Computed values

Compound  Space group  System  Theory  Remark  Result
HfNb2Mo3  Cmmm  on the lattice of TaNb2Mo3  DFT-PBEsol  -  bulk resistivity at room temperature 10.9 μΩ·cm
orthorhombic W-Zn-Cd-Al compound W3Zn2CdAl6  Fmmm, no. 69  -  DFT-PBEsol  doubtful: it relaxed to a cell whose proportions differ from the given one's by over 8%  K0 158 GPa
rhombohedral cesium hexabromotungstate(V) (CsWBr6)  R-3m, no. 166  -  DFT (r2SCAN)  without LO-TO splitting  ω_max(Γ) 231 cm-1
orthorhombic Cr2Fe3CoGa2C2  Fmmm, no. 69  -  DFT (r2SCAN)  -  volume per atom 11.3 Å^3/atom